When an O atom (bonded to 3 Ga; 3.80 Å from the defect) at an O vacancy with one H 2.2 Å away (charge -1; as H on metal; the missing O was bonded to 3 Ga; the metals nearest to the vacant site are Ga at 1.5 Å, Ga at 1.6 Å, Ga at 2.2 Å, In at 3.2 Å and Ga at 3.4 Å) in amorphous In-Ga mixed oxide with a molar In-to-Ga ratio of 1:5 is calculated with r²SCAN (remark: such values missed their lab check; a learned potential made the glass; metals trap two of the electrons, and in HSE06 such forms are almost never as stable as charge +1), the quadrupole coupling C_Q of ¹⁷O is -5.38 MHz and the field-gradient asymmetry η is 0.89. We ran rev-vdW-DF2 on the band of the antisymmetric C-H stretch of CH3 bonded to C (4 modes per cell) at the reacting site after the step O-SiMe3* + SiH2(NEt2)2 → O-SiH2(NEt2)* + SiMe3(NEt2) (earlier: SiMe3(NMe2) binds at O-H and loses NMe2 as HNMe2) on α-cristobalite SiO2(101) with 4.9 single silanols per nm² (1.6 nm² cell) (remark: such values missed their lab check in r2SCAN+rVV10; the product may have lower forms) and found that its harmonic wavenumber (intensity-weighted mean) is 3012 cm-1. We ran rev-vdW-DF2//r²SCAN+rVV10 on ZnEt2 adsorbed on bare amorphous HfO2 (coverage 0.84 per nm², intact) (remark: not checked against measurements; one small patch, and a learned potential made the glass; at best metastable, as a reacted form is lower in r2SCAN+rVV10) and found that its adsorption energy (negative if bound) is -1.30 eV. When Si–Ge bond oxidation in Si(GeH3)(OH)2-GeH3 (SiGe cluster model) by aqueous H2O2 (4 further explicit waters, etchant at 1 mol/L, multistep oxidation) is calculated with B3LYP-D4/C-PCM (remark: this method missed its lab check; ωB97M-V's barriers for Ge and SiGe are far above those from measured etch rates), the Gibbs energy rise at 25 °C (between the two points that set ωB97M-V's barrier) is 68.0 kJ/mol. When a (0001) slab in vacuum with 6 cation layers cleaved from bulk wurtzite ZnO (space group P6_3mc) (2×2 cell, with 1 × (F⁻ added on the positive face and H⁺ added on the negative face) per 36 Å² cell) is calculated with r²SCAN+rVV10 (remark: not checked against measurements), the mean bond length in cation layer 1 (counted from the polarization's positive face) is 1.949 Å, the mean bond length in cation layer 2 (counted from the polarization's positive face) is 1.951 Å, the mean bond length in cation layer 3 (counted from the polarization's positive face) is 1.948 Å, the mean bond length in cation layer 4 (counted from the polarization's positive face) is 1.948 Å, the mean bond length in cation layer 5 (counted from the polarization's positive face) is 1.948 Å and the mean bond length in cation layer 6 (counted from the polarization's positive face) is 1.928 Å. When the reaction CN* → C* + N* on Al/Cu-terminated θ-CuAl2(101) is calculated with harmonic transition-state theory on RPBE//rev-vdW-DF2 (remark: the saddle has no imaginary mode on a rigid slab; the surface itself rearranges), the log10 of the forward rate constant in s⁻¹ (200 °C) is -7.7, the log10 of the forward rate constant in s⁻¹ (300 °C) is -4.2 and the log10 of the forward rate constant in s⁻¹ (400 °C) is -1.7. We ran RPBE on ZrO2 [Pca21] (polar orthorhombic structure, axes b < c < a, in tension along [010], other stresses relaxed) and found that its true tensile stress (at 10.6% tensile strain) is 28.6 GPa. When indium interstitial close to the amorphous HfO2/amorphous In3GaZn2O8 interface (1.0 Å into the amorphous HfO2 from interface 1, bonded to 4 O at charge +3, bonded to 1 In + 3 O at charge +1) is calculated with HISS (remark: one site in one model; shallow levels aren't counted; includes a wider rearrangement of the stack), the stable charge with the Fermi level at the VBM of amorphous In3GaZn2O8 is 3 e and the stable charge with the Fermi level at the CBM of amorphous In3GaZn2O8 is 1 e. When K_Ni in cubic NiAl [Pm-3m] (rich limits set by the pure elements or spontaneous vacancies, ignoring other compounds) is calculated with PBEsol on r²SCAN geometries (remark: not checked against measurements; may not be converged with the cell's size), the solution energy (Ni-rich, K from bulk K) is 6.58 eV and the solution energy (Al-rich, K from bulk K) is 5.46 eV. When gaseous GeHCl (name: chlorogermylene) is calculated with binary-encounter-Bethe (BEB) theory on G0W0 levels//ωB97X-D3(BJ) (remark: this method missed its lab check), the peak total electron-impact ionization cross section is 7.91 Å². When the reaction N-H* + Ta(NtBu)(NEt2)3 → N-Ta(NHtBu)(NEt2)3* (addition across a double bond) on (0001) face of β-Si3N4 bearing 6.0 NH2 and 6.0 NH per 100 Å² (1.50 nm² cell) is calculated with rev-vdW-DF2//r²SCAN+rVV10 (remark: not checked against measurements), the adsorption energy before reaction (negative if bound) is -0.87 eV, the reaction energy (from the separated reactants to the product) is 0.54 eV and the reaction energy (from the separated reactants to the product, at the best site found) is -0.27 eV. When the aqueous equilibrium [MoO3(HPO4)]²⁻ + H3PO4 + H2O ⇌ [MoO2(HPO4)(H2PO4)(OH)(H2O)]²⁻ (ligand, in any protonation state: phosphate) is calculated with ωB97M-V/SMD//B3LYP-D4 with no outer waters (remark: not checked against measurements, and ωB97M-V/SMD's mean absolute error on binding constants is 9.3 log units), the log10 of the equilibrium constant at 25 °C is 3.8 and the standard Gibbs energy of reaction at 25 °C is -21.5 kJ/mol.